{"compound": "hydroxylated α-cristobalite SiO₂(101) (single silanols, 4.9 OH/nm²)", "system": "band of the Si-O stretch of OH bonded to Si (mixed with the motion of the slab's own bonds; the higher in wavenumber of 2 such; 2 modes per cell) at the reacting site after the step O-Hf(C5H5)(OH)2* + H2O → O-Hf(OH)3* + CpH (earlier: HfCp(NMe2)3 binds at O-H and loses NMe2 as HNMe2, then H2O replaces the grafted group's NMe2 with OH, releasing HNMe2 (twice)), 1.6 nm² supercell", "method": "r²SCAN+rVV10", "remark": "not checked against measurements; the product may have lower forms", "IR intensity per cell with the field normal to the surface [km/mol]": 91}
{"compound": "(0001)-oriented β-Si₃N₄ with 6.0 NH₂ and 6.0 NH surface species per nm²", "system": "band of the rock of NH2 bonded to Si (one mode per cell) at the reacting site before the step N-MoCl4* + NH3 → N-MoCl3(NH2)* + HCl (earlier: MoCl5 binds at N-H and loses Cl as HCl; one surface proton had also moved), 1.5 nm² supercell", "method": "GGA-PBEsol", "remark": "not checked against measurements", "IR intensity per cell with the field normal to the surface [km/mol]": 5.1}
{"compound": "a-InGaZnO₄ terminated by OH at an areal density of 6.9 nm⁻²", "system": "band of the bend of OH bonded to Ga and In (mixed with the bend of OH bonded to two Zn; the 3rd highest in wavenumber of 3 such; one mode per cell) at the reacting site before the step O-H* + O-AlMe2* → (O)2AlMe* + CH4 (earlier: AlMe3 monomer binds at O-H and loses Me as CH4), 1.2 nm² supercell", "method": "rev-vdW-DF2", "remark": "not checked against measurements; one small patch, and a learned potential made the glass", "IR intensity per cell with the field normal to the surface [km/mol]": 0.0}
{"compound": "H/Si(001)-(2×1)", "system": "band of the bend of SiH bonded to two Si and Sn (the lower in wavenumber of 2 such; one mode per cell) at the reacting site before the step H* + H* → H2(g) (at neighbouring atoms of two dimers in one row (Si-H and Sn-H)), 2.4 nm² supercell", "method": "GGA-PBEsol", "remark": "not checked against measurements", "IR intensity per cell with the field normal to the surface [km/mol]": 0.1}